LaYCu4Si4 (space group Cmmm) was studied in r2SCAN, where its average distance from La to its 16 nearest neighbors equals 3.162 Å.